Computed values

crystal & space group & method & result \\
\hline
ordered GaSe0.75S0.25 & P-6m2, No. 187 & rVV10 & shear modulus (Hill average) 18.51 GPa; Young's modulus (Hill average) 46.60 GPa; elastic constant C11 90.45 GPa; elastic constant C12 25.39 GPa \\
BaPtZnIn & R3m & MACE-MPA-0 (machine-learned potential) & shear modulus (Hill average) 20.23 GPa; Young's modulus (Hill average) 53.68 GPa; elastic constant C11 90.45 GPa; elastic constant C12 50.10 GPa; elastic constant C13 32.60 GPa; elastic constant C33 65.64 GPa \\
ZrTiCo2Ni12 & I4/mmm, No. 139 & PET-OMat-S (machine-learned potential) & shear modulus (Hill average) 78.83 GPa; Young's modulus (Hill average) 207.0 GPa; highest zone-centre vibration of the computed cell 268.6 cm⁻¹; Poisson's ratio (Hill average) 0.313; longitudinal speed of sound in a polycrystal 5.813 km/s; transverse speed of sound in a polycrystal 3.032 km/s \\
SnGe2SiS8 & P2, No. 3 & DFT-r2SCAN & shear modulus (Hill average) 15.04 GPa; Young's modulus (Hill average) 36.98 GPa; Poisson's ratio (Hill average) 0.230; longitudinal speed of sound in a polycrystal 3.746 km/s; transverse speed of sound in a polycrystal 2.220 km/s; elastic Debye temperature 250.8 K \\